Calculated properties

## YCaO2 (P4/mmm)
r²SCAN+rVV10 results
cell volume per atom: 13.5 A^3/atom

## NbCu2CsO4 (I4/mcm)
r²SCAN results
cell volume per atom: 21.7 A^3/atom

## Ta3Cu2S6 (P6_3/mmc)
r²SCAN results
formation enthalpy: -1.04 eV atom⁻¹

## TiGd2O5 (P2_1/c)
HSE06 results
cell volume per atom: 14.4 A^3/atom

## Cu3Ba (Pmmn)
r²SCAN results
formation enthalpy: -0.01 eV atom⁻¹

## C15 Ir2Ca (Fd-3m)
r²SCAN results
surface energy of the most stable facet and termination: 1.17 J m⁻²
WF of the most easily formed facet in its most stable termination: 1.89 eV

## SnCd12Hg5Se6S12 (Cm), (101) facet
r²SCAN+rVV10 results
γ_surf: 0.42 J m⁻²

## Ti10BSb6 (P-31m), O in an interstitial position
r²SCAN results
binding energy of a single interstitial O atom: 4.12 eV
ΔV on adding one O atom: 0.7 Å³
net spin moment change of the simulation cell after inserting one oxygen atom: 0.00 Bohr magnetons